DFT results

r2SCAN+rVV10 run on Ta(NMe2)5 adsorbed on aminated monoclinic HfO2(001), with 3.8 bridging NH2 and 3.8 bridging OH per nm², non-dissociative adsorption, θ = 0.95 nm⁻² (remark: the surface is metastable, as it has a lower form) finished: shortest adsorbate–surface H–Hf distance = 2.69 angstrom, largest adsorption-induced change in Ta-N bond length = 0.023 angstrom, largest adsorption-induced change in C-H bond length = 0.010 angstrom